1. Pt3Sb (P63/mmc): HSE06 mean density of states in a window of roughly ±0.2 eV centred on EF 0.386 states/eV per atom
2. YCuS2 (P-421m): r2SCAN E_form -1.59 eV/atom